Calculated properties

| compound | symmetry | observed | functional | result |
|---|---|---|---|---|
| MgMn<sub>2</sub>Pd<sub>3</sub> | P4/mmm, No. 123 | - | r²SCAN | crystallographic density D<sub>x</sub> 8.23 g/cm³ |
| Zr<sub>2</sub>S<sub>5</sub> | R-3m, No. 166 | Zr2S5 (phase not stated): density 4.1 g/cm³ | r2SCAN+rVV10 | crystallographic density D<sub>x</sub> 3.43 g/cm³; E<sub>hull</sub> (compound itself excluded from the hull) 110 meV per atom; cohesive energy 5.39 eV per atom; DOS at E<sub>F</sub> 0.11 per eV per atom |
| Ba<sub>3</sub>CS | C2/m, No. 12 | - | r²SCAN | crystallographic density D<sub>x</sub> 3.71 g/cm³; E<sub>hull</sub> (compound itself excluded from the hull) 72 meV per atom; cohesive energy 4.28 eV per atom; DOS at E<sub>F</sub> 0.66 per eV per atom |
| W<sub>9</sub>C | C2/m, No. 12 | - | r²SCAN | crystallographic density D<sub>x</sub> 18.61 g/cm³; cohesive energy 7.89 eV per atom; DOS at E<sub>F</sub> 0.418 per eV per atom |